DFT results

a ferroelectric o-phase (Pca21) Hf0.5Zr0.5O2 (111) layer between two grounded Ru (0001) contacts (6 cation planes thick, ordered alloy, hcp Ru strained to fit the film, abrupt single-domain model, polarization counted from cubic fluorite, with Mg in place of all the outermost cations and 1 O removed for each outermost cation at its top interface, polarized toward the top interface) was studied in RPBE on r2SCAN+rVV10 geometries (remark: not checked against measurements), where its Δ(E_CBM − E_F) at the top interface relative to the stoichiometric termination equals 0.28 eV.
a shorted capacitor of polar (Pca21) Hf0.5Zr0.5O2 (111) between Pt(111) electrodes (6 cation planes thick, ordered alloy, fcc Pt strained to fit the film, abrupt single-domain model, polarization counted from cubic fluorite, with Si in place of all the outermost cations at its top interface, polarized away from the top interface) was studied in LDA on r2SCAN+rVV10 geometries (remark: not checked against measurements; an electrode reconstructed; rough, as the potential in the film isn't linear; the film became distorted at an interface; an electrode reconstructed in the reference capacitor), where its Δ(E_CBM − E_F) at the top interface relative to the stoichiometric termination equals 1.05 eV.
Within r2SCAN+rVV10, a ferroelectric o-phase (Pca21) Hf0.5Zr0.5O2 (001) layer between two grounded Mo (110) contacts (8 cation planes thick, ordered alloy, bcc Mo strained to fit the film, abrupt single-domain model, polarization counted from cubic fluorite, with Zn in place of all the outermost cations and 1 O removed for each outermost cation at its top interface, polarized away from the top interface) (remark: not checked against measurements) is found to have a Δ(E_CBM − E_F) at the top interface relative to the stoichiometric termination of 0.83 eV.
Within PBEsol on r2SCAN+rVV10 geometries, a shorted FeCAP made of (001)-oriented Pca21 HfO2 and (111)-oriented, titanium-terminated TiN electrodes (8 cation planes thick, rock-salt TiN strained to fit the film, abrupt single-domain model, polarization counted from cubic fluorite, with 1 O removed for each outermost cation at its top interface, polarized toward the top interface) (remark: not checked against measurements; electrons in the film probably pin an interface's barrier) is found to have a Δ(E_CBM − E_F) at the top interface relative to the stoichiometric termination of -0.78 eV.